{"formula": "ZnCrN₂", "sg": "No. 33", "xc": "r²SCAN", "N(E_F) [per eV per atom]": 0.081}
{"formula": "Rb3Mn2PaO8", "sg": "C2", "xc": "r2SCAN+U", "E_hull [meV per atom]": 157, "density [g/cm³]": 4.88, "spin-orbit-corrected formation energy per atom [eV atom⁻¹]": -2.300}